First-principles data

Compound	Symmetry	System	Method	Zero-phonon line energy E_ZPL for capture of an electron by the defect with charge +1 [eV]	Reorganisation energy λ for electron capture by a centre of charge +1 [eV]	Average phonon energy for electron capture in charge state +1 [meV]	Peak emission energy Eem for electron capture at charge +1 (if radiative) [eV]	PL band width W(300 K) for electron capture by the +1 state [eV]
BaSrAg2Te2F2	P4mm	Ni on Ag's site	r2SCAN with HSE06 band edges	1.55	0.28	15	1.27	0.29